{"compound": "six-coordinated surface site of GaF3(01-12)", "system": "reaction Ga* + 3 F* + SiBr4(g) → Ga vacancy + GaF2Br(g) + SiFBr3(g) at a top Ga atom (originally bonded to 6 F), 2.01 nm² cell", "method": "ωB97M-V//r2SCAN+rVV10", "remark": "r2SCAN+rVV10 missed its lab check on which materials etch", "ΔE_overall per atom removed [eV]": 3.28}
{"compound": "fluorinated monoclinic ZrO2(-111) surface at a F coverage of 18.0 nm⁻²", "system": "reaction Zr* + 4 F* + 4 HI(g) → Zr vacancy + ZrI4(g) + 4 HF(g) at a top Zr atom (originally bonded to 6 F; already out on the surface, 6.4 Å from its lattice site), in a rebuilt form of the surface, 1.33 nm² cell", "method": "rev-vdW-DF2//r2SCAN+rVV10", "remark": "r2SCAN+rVV10 missed its lab check on which materials etch; the surface has many rebuilt forms, and lower ones may exist; the surface is metastable, as it has a lower form", "ΔE_overall per atom removed [eV]": 3.33}